Relaxed structures from a DFT study of the gas-phase ligand exchange MoH(O)2Cl + AlH3 → MoH2(O)2 + AlH2Cl

They can include metastable forms and fragments. Learned potentials proposed many of the starting structures.

The products' complex (1 Al, 1 Cl, 4 H, 1 Mo and 2 O atoms, singlet), relaxed in ωB97X-D3(BJ):
9
pbc="F F F"
Mo -0.922 0.744 0.253
Cl 1.384 0.638 0.889
H -1.592 1.672 -0.962
O -0.728 -0.929 -0.378
O -1.851 1.158 1.56
Al 0.995 -1.47 -0.223
H 1.81 -1.373 -1.569
H 1.186 -2.553 0.905
H -0.281 2.115 -0.475

An intermediate (1 Al, 1 Cl, 4 H, 1 Mo and 2 O atoms, singlet), relaxed in ωB97X-D3(BJ):
9
pbc="F F F"
Mo -0.394 -1.218 0.113
Cl -2.454 -1.546 1.064
H 0.043 -0.856 -1.447
O 0.185 0.477 0.58
O 0.608 -2.51 0.31
Al 0.907 2.003 0.279
H 0.782 3.079 1.421
H -1.311 -1.619 -1.214
H 1.635 2.189 -1.105

The reactants' complex (1 Al, 1 Cl, 4 H, 1 Mo and 2 O atoms, singlet), relaxed in ωB97X-D3(BJ):
9
pbc="F F F"
Mo -0.102 -0.729 0.972
Cl -0.92 0.798 2.39
H -1.111 -1.721 0.066
O 1.241 -0.285 -0.034
O 0.367 -2.003 1.939
Al 0.38 0.894 -1.277
H -1.021 0.431 -0.4
H 0.39 0.226 -2.706
H 0.775 2.388 -0.95
